At the PBEsol level, the (101) surface of BaNiGe in P4/nmm (11.3 Å film) shows a surface energy γ of 0.66 J/m². At the PBEsol level, the (110) surface of HfTe4 in P4/mcc (18.4 Å film) shows a surface energy γ of 0.24 J/m². According to HSEsol, the (001) surface of Au6Cu5 in Immm (11.8 Å film) (remark: doubtful: it includes the strain energy of another functional's geometry) has a surface energy γ of 1.27 J/m². According to EAM (force field), the FeCoPt2 (010) surface in Cm (5.4 Å slab) has a surface energy γ of 2.74 J/m².